Calculated properties

- ordered Ga0.8Al0.2P (R3m), (11-20) facet, 3.8 Å film: HSEsol calculated minimum direct energy gap 2.877 eV